DFT results

compound	space group	functional	result
CaCoNiAs2	I-4m2	DFT-r2SCAN	Im ε_inter at ħω = 0.5 eV 34; Im ε_inter at ħω = 0.75 eV 32; Im ε_inter at ħω = 1 eV 28; Im ε_inter at ħω = 1.25 eV 23; Im ε_inter at ħω = 1.5 eV 20; Im ε_inter at ħω = 2 eV 14
Al7Sr2	P-3m1	DFT-r2SCAN	Im ε_inter at ħω = 3 eV 15; Im ε_inter at ħω = 5 eV 3.3
CuPd5Se8	F-43m	DFT-r2SCAN	Im ε_inter at ħω = 0.5 eV 28; Im ε_inter at ħω = 0.75 eV 33; Im ε_inter at ħω = 1 eV 31; Im ε_inter at ħω = 1.25 eV 30; Im ε_inter at ħω = 1.5 eV 30; Im ε_inter at ħω = 2 eV 19
Ca4ScTa3N8	R-3m	DFT-r2SCAN	Im ε_inter at ħω = 3 eV 6.4; Im ε_inter at ħω = 5 eV 2.9
B2 ErZn	Pm-3m	DFT-r2SCAN	Im ε_inter at ħω = 3 eV 14; Im ε_inter at ħω = 5 eV 5.4
GePtY	Pnma	DFT-r2SCAN	Im ε_inter at ħω = 3 eV 12; Im ε_inter at ħω = 5 eV 9.7
AgInSc2	P4/mmm	DFT-r2SCAN	Im ε_inter at ħω = 0.5 eV 27; Im ε_inter at ħω = 0.75 eV 23; Im ε_inter at ħω = 1 eV 20; Im ε_inter at ħω = 1.25 eV 28; Im ε_inter at ħω = 1.5 eV 23; Im ε_inter at ħω = 2 eV 15
AlGaMg2Zr2	P-6m2	DFT-r2SCAN	Im ε_inter at ħω = 0.5 eV 52; Im ε_inter at ħω = 0.75 eV 29; Im ε_inter at ħω = 1 eV 30; Im ε_inter at ħω = 1.25 eV 25; Im ε_inter at ħω = 1.5 eV 23; Im ε_inter at ħω = 2 eV 18
Ba6Mg5Zn	Cmmm	DFT-r2SCAN	Im ε_inter at ħω = 0.5 eV 44; Im ε_inter at ħω = 0.75 eV 34; Im ε_inter at ħω = 1 eV 20; Im ε_inter at ħω = 1.25 eV 10; Im ε_inter at ħω = 1.5 eV 9.5; Im ε_inter at ħω = 2 eV 14
La8Mg2In	C2/m	DFT-r2SCAN	Im ε_inter at ħω = 0.5 eV 90; Im ε_inter at ħω = 0.75 eV 60; Im ε_inter at ħω = 1 eV 45; Im ε_inter at ħω = 1.25 eV 38; Im ε_inter at ħω = 1.5 eV 32; Im ε_inter at ħω = 2 eV 22
Au8Zn	Immm	DFT-r2SCAN	Im ε_inter at ħω = 3 eV 8.8; Im ε_inter at ħω = 5 eV 4.5
Fe2GaO9Sr3	P-3m1	r²SCAN+U	Im ε_inter at ħω = 3 eV 7.0; Im ε_inter at ħω = 5 eV 0.97